Si(001) with an overlayer of SiO₂ (model 3), Si atom (bonded to 2 O at 1.64 to 1.65 Å and 2 Si at 2.32 to 2.34 Å; 0.7 Å from the defect's centre; 0.9 Å into the Si from the interface) at a regular Si-Si bond with added H (charge 0; spin moment 1 μB; 0.5 Å into the Si from the interface) in a stack; PBEsol ΔSCF on HSE06 geometries (remark: atoms' shifts narrowly missed their lab check; one small model of the interface; the mean of any spin-split line; the passivant doesn't stay bonded at the defect; the named bond stays whole, and another breaks; the frozen core made Si's shifts 12% too large in test molecules); Si 2p core-level shift relative to the same atom in the defect-free structure: 0.07 eV
elemental silicon-I, (S_Si + S_Si) complex, charge +2, atom: Si with 1 S at 2.29 Å and 3 Si at 2.33 to 2.37 Å, 2.3 Å from the defect; PBEsol ΔSCF on r²SCAN geometries (remark: such values missed their lab check; one k-point can split like atoms by about 0.3 eV; the frozen core may make Si's shifts 10 to 20% too large); EB(Si 2p) − EB(Si 2p, perfect crystal): 1.27 eV
SiO₂/4H-SiC (polar faces), Si atom (bonded to 4 O at 1.61 to 1.62 Å; 4.2 Å from the defect's centre; 5.1 Å into the amorphous SiO2 from the interface at the C face (000-1) of 4H-SiC) at interstitial H (charge +1; 3.8 Å into the amorphous SiO2 from the interface at the Si face (0001) of 4H-SiC) in a stack; PBEsol ΔSCF on HSE06 geometries (remark: atoms' shifts narrowly missed their lab check; one small model of the interface; a bond of the stack has broken; the frozen core made Si's shifts 12% too large in test molecules; includes this model's interface dipole); Si 2p core-level shift (CLS) referenced to the average binding energy inside the 4H-SiC with the defect absent: 3.01 eV; initial-state term of the Si 2p XPS chemical shift, measured from the mean peak position within the 4H-SiC of the defect-free model: 1.44 eV; Si 2p CLS, final-state part (ref. mean line inside defect-free 4H-SiC): 1.57 eV
4H-carborundum, (B_C + V_C) complex, 4H polytype, charge -1, on the C site with 4 Si at 1.89 Å, atom: Si with 2 C at 1.89 Å and 1 B at 1.99 Å, 1.8 Å from the defect; PBEsol ΔSCF on r²SCAN geometries (remark: such values missed their lab check; the frozen core may make Si's shifts 10 to 20% too large); Si 2p BE shift referenced to the same crystallographic site in the pristine host: -1.29 eV; Si 2p binding energy minus its site-averaged value in the defect-free lattice: -1.27 eV